- CrSnSbO6 (P42nm): r2SCAN+U and HSE06 frequency of the strongest IR mode 491 cm-1, absolute infrared intensity of the most intense band 2394 km/mol, combined IR intensity of all vibrational modes 7183 km/mol, largest ωLO among the polar modes 785 cm-1
- chalcopyrite MgSnAs2 (I-42d): r2SCAN+rVV10 and r2SCAN frequency of the strongest IR mode 288 cm-1, absolute infrared intensity of the most intense band 360 km/mol, combined IR intensity of all vibrational modes 961 km/mol, largest ωLO among the polar modes 309 cm-1
- bromellite (BeO): r²SCAN frequency of the strongest IR mode 736 cm-1, absolute infrared intensity of the most intense band 1105 km/mol, combined IR intensity of all vibrational modes 1693 km/mol, largest ωLO among the polar modes 1112 cm-1; vs measured: zone-centre LO phonon = 1097 cm⁻¹ (wurtzite (bromellite), E1)
- Sr6YAl(BO3)6 (R-3): r²SCAN frequency of the strongest IR mode 1220 cm-1, absolute infrared intensity of the most intense band 5709 km/mol, combined IR intensity of all vibrational modes 23338 km/mol, largest ωLO among the polar modes 1355 cm-1
- CuMg2TeO6 (P1): r2SCAN and HSE06 frequency of the strongest IR mode 516 cm-1, absolute infrared intensity of the most intense band 1139 km/mol, combined IR intensity of all vibrational modes 6398 km/mol, largest ωLO among the polar modes 775 cm-1
- Sn2(BF4)F3 (Pnma): r2SCAN+rVV10 and r2SCAN frequency of the strongest IR mode 1059 cm-1, absolute infrared intensity of the most intense band 770 km/mol, combined IR intensity of all vibrational modes 4346 km/mol, largest ωLO among the polar modes 1106 cm-1
- Ca2CrVO7 (Cm): r2SCAN+U and HSE06 frequency of the strongest IR mode 761 cm-1, absolute infrared intensity of the most intense band 2768 km/mol, combined IR intensity of all vibrational modes 10765 km/mol, largest ωLO among the polar modes 991 cm-1
- MnCN2 (R-3m): r2SCAN and HSE06 frequency of the strongest IR mode 2057 cm-1, absolute infrared intensity of the most intense band 4288 km/mol, combined IR intensity of all vibrational modes 5398 km/mol, largest ωLO among the polar modes 2230 cm-1